First-principles data

Sc6Fe2Ge (space group Immm) | r²SCAN | average partial charge on scandium by Bader partitioning 1.13 e | average partial charge on iron by Bader partitioning -2.19 e | average partial charge on germanium by Bader partitioning -2.40 e
scandium magnesium nitride Sc3MgN (space group No. 8) | r²SCAN | slope of ln(magnetic moment) vs. ln(volume) 0.84 | hydrostatic bulk modulus 73.3 GPa
Ba-Sr-Zn compound Ba2Sr2Zn (space group No. 139) | r²SCAN | second-order elastic constant C11 29.6 GPa | second-order elastic constant C12 5.4 GPa | second-order elastic constant C13 8.3 GPa | second-order elastic constant C33 22.4 GPa | second-order elastic constant C44 9.4 GPa | second-order elastic constant C66 6.0 GPa
Ca-In compound Ca5In (space group No. 123) | r²SCAN | formation enthalpy -0.20 eV per atom
Ti-Nb-Mo-Ir compound TiNbMoIr (space group No. 216) | r²SCAN | closest Nb–Mo contact distance 2.73 angstrom | closest Ti–Ir contact distance 2.73 angstrom | closest Ti–Mo contact distance 2.73 angstrom
V2IrPt8 (space group C2/m) | r²SCAN | magnitude of the V spin magnetic moment with spin-orbit coupling 1.08 μ_B | magnitude of the Ir spin magnetic moment with spin-orbit coupling 0.14 μ_B | net spin magnetic moment including spin–orbit interaction 1.82 μB per formula unit
potassium lanthanum fluoride KLaF4 (space group No. 62) | r2SCAN+SOC | spin splitting of the valence band 0.00 meV | k-linear spin-splitting coefficient of the valence band 0.00 eV Å | conduction-band spin splitting Δc 0.00 meV | spin-splitting coefficient αCB 0.00 eV Å
Li2SrGeO4 (space group P3121) | r²SCAN | formation enthalpy -2.44 eV per atom